Computed values

WC gives monoclinic Ti2SiGe3 (C2) (remark: doubtful: it includes the strain energy of another functional's geometry) a formation energy of -0.5 eV/atom.
WC predicts that rhombohedral Ti3N2 (R-3c) has a DOS near E_F (about ±0.2 eV) of 0.428 states/eV per atom.
SCAN+rVV10 predicts that Li2BaSrSb2 (P-4m2) has a CBM effective mass of 0.94 m_0.
DFT-r2SCAN gives trigonal RuOsCaO6 (P312) (remark: doubtful) a CBM effective mass of 3.08 m_0.
DFT-PBEsol gives tetragonal RuPtW (P4/nmm) a K_0 of 306 GPa.
PET-MAD-S 1.6 (machine-learned potential) gives orthorhombic Pd2ZrY (Amm2) (remark: without LO-TO splitting) a top zone-centre optical mode of 184 1/cm.
PBEsol+DMFT gives hexagonal TiSiC2 (P6_3mc) ((10-10) biaxial strain, ε = -4.5%) a maximum long-time d-shell magnetic moment in the paramagnetic phase of 0.000 μB and a maximum equal-time d-shell moment of 1.466 μB.
WC gives GaN ((10-10) biaxial strain, ε = +3%) a computed minimum direct band gap of 1.327 eV. As measured, unstrained GaN (P63mc) has a band gap of 3.5 eV (bulk).
N12 gives triclinic SiCO4 (P1) (remark: doubtful) a directional harmonic mean hole mass ⟨1/m_h*⟩⁻¹ of 4.375 m_0.
HSEsol predicts that orthorhombic MnPb2O3 (Immm) (remark: not the ground state) has a V/N of 15 Å³/atom.
DFT-r2SCAN predicts that Mn2AlGe (I4mm) (-1% uniaxial strain along [110]) (remark: without LO-TO splitting) has a top zone-centre optical mode of 440 1/cm.
r2SCAN+rVV10 predicts that Pb3Cd2S2Se3 (R3m) has a V/N of 25 Å³/atom.
GFN1-xTB (tight binding) predicts that rhombohedral GeBi2Se4 (R-3m) (under 0.5 GPa) has a V/N of 24 Å³/atom.
SCAN predicts that PbCdSe2 (R3m) has a computed bandgap of 1.0 eV.
DFT-r2SCAN gives orthorhombic Bi3Eu2 (Immm) a DOS near E_F (about ±0.2 eV) of 1.463 states/eV per atom, a degree of spin polarisation around E_F of 76.60 %, a Hill shear modulus of 21.63 GPa, a Hill-averaged Young's modulus of 55.13 GPa, a highest spin moment of any atom of 6.889 μB and a ν_H of 0.274.
DFT-PBEsol gives orthorhombic Ga3AgSc2 (Pmm2) (under 12 GPa) a V/N of 16 Å³/atom.
SevenNet-0 (machine-learned potential) gives rhombohedral Sn2NaAgBr6 (R3) a Hill shear modulus of 2.35 GPa, a Hill-averaged Young's modulus of 6.27 GPa, a C11 of 9.58 GPa, a C12 of 5.22 GPa, a C13 of 3.77 GPa and a C33 of 11.23 GPa.
DFT-r2SCAN predicts that PbSc2HfO6 (R3) has a directional harmonic mean hole mass ⟨1/m_h*⟩⁻¹ of 6.681 m_0.
HISS predicts that rhombohedral ScTlF6 (R-3) (under 20 GPa) (remark: without LO-TO splitting) has a top zone-centre optical mode of 653 1/cm.
DFT-r2SCAN predicts that YCoAl2 (Cmcm) has a formation energy of -0.5 eV/atom.
HSE06+D3(BJ) gives Pt5Se6Te4 (P3m1) a K_0 of 88 GPa.
GAM gives CuSi (Immm) (at 10 GPa) (remark: without LO-TO splitting) a top zone-centre optical mode of 511 1/cm.
PET-MAD-S 1.6 (machine-learned potential) gives hexagonal GaKSi (P6_3/mmc) a V/N of 27 Å³/atom.
DFT-PBEsol predicts that CoCrF6 (R-3) (remark: not the ground state) has a DOS near E_F (about ±0.2 eV) of 1.456 states/eV per atom, a degree of spin polarisation around E_F of 14.61 %, a Hill shear modulus of 35.60 GPa, a Hill-averaged Young's modulus of 76.27 GPa, a C11 of 65.52 GPa and a C12 of -15.41 GPa.
DFT-PBEsol gives monoclinic NaK2H3F6 (C2/m) a V/N of 15 Å³/atom.
DFT-r2SCAN gives TiNb2Sn (Ama2) a DOS near E_F (about ±0.2 eV) of 1.394 states/eV per atom.
MACE-MPA-0 (machine-learned potential) predicts that monoclinic ScHOSe (P2_1/m) (remark: without LO-TO splitting) has a top zone-centre optical mode of 3294 1/cm.
PBE0-1/3 predicts that uzonite (As4S5) has a computed bandgap of 3.8 eV.
WC gives tetragonal SnAlRe (I4mm) (remark: doubtful: the gap is so narrow that the bands may be inverted) a CBM effective mass of 0.39 m_0.
DFT-r2SCAN predicts that orthorhombic V2ZnO6 (Amm2) (under 2 GPa) (remark: doubtful: the result may have an error that comes from the set-up or the analysis) has a longest V–neighbour distance in the first coordination sphere of 1.838 Å.
HISS predicts that trigonal Zr3S2Se4 (P-3m1) ((0001) biaxial strain, ε = +2%) has a computed minimum direct band gap of 1.943 eV.
DFT-r2SCAN predicts that Na2RaSnSe4 (I-42m) has a directional harmonic mean hole mass ⟨1/m_h*⟩⁻¹ of 1.113 m_0 and a highest phonon frequency at q = 0 for the cell used in the calculation of 233.2 1/cm.